Calculated properties

crystal, symmetry, method, result
TaNb4Rh5, P4/mmm, r2SCAN, Im ε_inter at ħω = 3 eV 19; Im ε_inter at ħω = 5 eV 15
MgAg2Ga, Fm-3m, r2SCAN, Im ε_inter at ħω = 0.5 eV 25; Im ε_inter at ħω = 0.75 eV 15; Im ε_inter at ħω = 1 eV 4.5; Im ε_inter at ħω = 1.25 eV 2.2; Im ε_inter at ħω = 1.5 eV 3.0; Im ε_inter at ħω = 2 eV 27
Ca2ZnIn8, P4/mmm, r2SCAN, Im ε_inter at ħω = 3 eV 6.9; Im ε_inter at ħω = 5 eV 3.4
Y4PtGe8, Pmm2, r2SCAN, Im ε_inter at ħω = 3 eV 14; Im ε_inter at ħω = 5 eV 9.5
Ca2Au4Zn3Sn, P-4m2, r2SCAN, Im ε_inter at ħω = 3 eV 4.7; Im ε_inter at ħω = 5 eV 5.4
Mg2Sb, P4/nmm, r2SCAN, Im ε_inter at ħω = 0.5 eV 12; Im ε_inter at ħω = 0.75 eV 12; Im ε_inter at ħω = 1 eV 16; Im ε_inter at ħω = 1.25 eV 15; Im ε_inter at ħω = 1.5 eV 10; Im ε_inter at ħω = 2 eV 14
TaPd6Au5, Cmmm, r2SCAN, Im ε_inter at ħω = 0.5 eV 77; Im ε_inter at ħω = 0.75 eV 45; Im ε_inter at ħω = 1 eV 34; Im ε_inter at ħω = 1.25 eV 35; Im ε_inter at ħω = 1.5 eV 38; Im ε_inter at ħω = 2 eV 32
ScHfPt, Pnma, r2SCAN, Im ε_inter at ħω = 3 eV 11; Im ε_inter at ħω = 5 eV 13
YNiGaAl3, Cmcm, r2SCAN, Im ε_inter at ħω = 0.5 eV 68; Im ε_inter at ħω = 0.75 eV 41; Im ε_inter at ħω = 1 eV 33; Im ε_inter at ħω = 1.25 eV 31; Im ε_inter at ħω = 1.5 eV 29; Im ε_inter at ħω = 2 eV 23
Sc5NiRh4, P4/mmm, r2SCAN, Im ε_inter at ħω = 0.5 eV 92; Im ε_inter at ħω = 0.75 eV 45; Im ε_inter at ħω = 1 eV 30; Im ε_inter at ħω = 1.25 eV 22; Im ε_inter at ħω = 1.5 eV 15; Im ε_inter at ħω = 2 eV 9.1
TiNbMoAl, F-43m, r2SCAN, Im ε_inter at ħω = 3 eV 25; Im ε_inter at ħω = 5 eV 10
SrMgAuSn2, I-4m2, r2SCAN, Im ε_inter at ħω = 0.5 eV 10; Im ε_inter at ħω = 0.75 eV 12; Im ε_inter at ħω = 1 eV 13; Im ε_inter at ħω = 1.25 eV 18; Im ε_inter at ħω = 1.5 eV 21; Im ε_inter at ħω = 2 eV 15
Ca3Pt8Cu, R3m, r2SCAN, Im ε_inter at ħω = 0.5 eV 77; Im ε_inter at ħω = 0.75 eV 53; Im ε_inter at ħω = 1 eV 28; Im ε_inter at ħω = 1.25 eV 39; Im ε_inter at ħω = 1.5 eV 28; Im ε_inter at ħω = 2 eV 16
NbVSe4, P-6m2, r²SCAN+rVV10, Im ε_inter at ħω = 0.5 eV 3.1; Im ε_inter at ħω = 0.75 eV 2.7; Im ε_inter at ħω = 1 eV 6.6; Im ε_inter at ħω = 1.25 eV 6.1; Im ε_inter at ħω = 1.5 eV 6.3; Im ε_inter at ħω = 2 eV 9.6
MgRh6Bi4, P-6m2, r2SCAN, Im ε_inter at ħω = 3 eV 15; Im ε_inter at ħω = 5 eV 7.8
BaLaPd2Sn4, Amm2, r2SCAN, Im ε_inter at ħω = 3 eV 11; Im ε_inter at ħω = 5 eV 7.4
U5Re3C8, P4/mbm, r2SCAN, Im ε_inter at ħω = 3 eV 16; Im ε_inter at ħω = 5 eV 10
Sc4AlN3, P63/mmc, r2SCAN, Im ε_inter at ħω = 0.5 eV 8.3; Im ε_inter at ħω = 0.75 eV 21; Im ε_inter at ħω = 1 eV 19; Im ε_inter at ħω = 1.25 eV 19; Im ε_inter at ħω = 1.5 eV 13; Im ε_inter at ħω = 2 eV 6.9
Y5AgGa4, P4/mmm, r2SCAN, Im ε_inter at ħω = 0.5 eV 29; Im ε_inter at ħω = 0.75 eV 27; Im ε_inter at ħω = 1 eV 35; Im ε_inter at ħω = 1.25 eV 44; Im ε_inter at ħω = 1.5 eV 35; Im ε_inter at ħω = 2 eV 26
ScZnAl, Immm, r2SCAN, Im ε_inter at ħω = 3 eV 11; Im ε_inter at ħω = 5 eV 11
CuTi4S8, F-43m, r2SCAN, Im ε_inter at ħω = 0.5 eV 4.7; Im ε_inter at ħω = 0.75 eV 5.5; Im ε_inter at ħω = 1 eV 8.2; Im ε_inter at ħω = 1.25 eV 10; Im ε_inter at ħω = 1.5 eV 12; Im ε_inter at ħω = 2 eV 7.9
LaAu2Zn4, Cmmm, r2SCAN, Im ε_inter at ħω = 0.5 eV 52; Im ε_inter at ħω = 0.75 eV 37; Im ε_inter at ħω = 1 eV 37; Im ε_inter at ħω = 1.25 eV 27; Im ε_inter at ħω = 1.5 eV 24; Im ε_inter at ħω = 2 eV 20
Mo3P2, Pnma, r2SCAN, Im ε_inter at ħω = 3 eV 22; Im ε_inter at ħω = 5 eV 12
La4GeSeS2, P2/m, r²SCAN+rVV10, Im ε_inter at ħω = 0.5 eV 12; Im ε_inter at ħω = 0.75 eV 6.2; Im ε_inter at ħω = 1 eV 3.6; Im ε_inter at ħω = 1.25 eV 3.7; Im ε_inter at ħω = 1.5 eV 5.6; Im ε_inter at ħω = 2 eV 6.4
Ba3Pt8Ga, R3m, r2SCAN, Im ε_inter at ħω = 0.5 eV 42; Im ε_inter at ħω = 0.75 eV 24; Im ε_inter at ħω = 1 eV 18; Im ε_inter at ħω = 1.25 eV 19; Im ε_inter at ħω = 1.5 eV 23; Im ε_inter at ħω = 2 eV 22
MoCr3, Fm-3m, r2SCAN, Im ε_inter at ħω = 3 eV 34; Im ε_inter at ħω = 5 eV 13
RhPd2PtGa2, Pmc21, r2SCAN, Im ε_inter at ħω = 0.5 eV 78; Im ε_inter at ħω = 0.75 eV 57; Im ε_inter at ħω = 1 eV 47; Im ε_inter at ħω = 1.25 eV 36; Im ε_inter at ħω = 1.5 eV 31; Im ε_inter at ħω = 2 eV 22
PdBi2, Fm-3m, r²SCAN+rVV10, Im ε_inter at ħω = 3 eV 8.5; Im ε_inter at ħω = 5 eV 10
SrCa2LaAu4, R-3m, r2SCAN, Im ε_inter at ħω = 0.5 eV 94; Im ε_inter at ħω = 0.75 eV 32; Im ε_inter at ħω = 1 eV 16; Im ε_inter at ħω = 1.25 eV 9.3; Im ε_inter at ħω = 1.5 eV 7.3; Im ε_inter at ħω = 2 eV 5.9
SrCu2Zn3, Cmcm, r2SCAN, Im ε_inter at ħω = 0.5 eV 134; Im ε_inter at ħω = 0.75 eV 83; Im ε_inter at ħω = 1 eV 37; Im ε_inter at ħω = 1.25 eV 25; Im ε_inter at ħω = 1.5 eV 17; Im ε_inter at ħω = 2 eV 9.3
LaAcNi2Sb2, P-3m1, r2SCAN, Im ε_inter at ħω = 0.5 eV 4.7; Im ε_inter at ħω = 0.75 eV 19; Im ε_inter at ħω = 1 eV 24; Im ε_inter at ħω = 1.25 eV 20; Im ε_inter at ħω = 1.5 eV 16; Im ε_inter at ħω = 2 eV 13
BaSrIn6, P-6m2, r2SCAN, Im ε_inter at ħω = 3 eV 11; Im ε_inter at ħω = 5 eV 4.9